First-principles data

At the TASK level, a normal As-As bond close to the interface between Al2O3 and the As-terminated In0.5Ga0.5As(001) surface (1.2 Å into the In0.5Ga0.5As from interface 1, the upper As-terminated (001) face of In0.5Ga0.5As against Al2O3) (remark: one site in one model; one charge is only metastable; the same calculation in HSE06 missed its lab check) shows an E_t − E_v (+2/+1), In0.5Ga0.5As of -0.32 eV and an E_t − E_v (+1/0), In0.5Ga0.5As of -0.20 eV.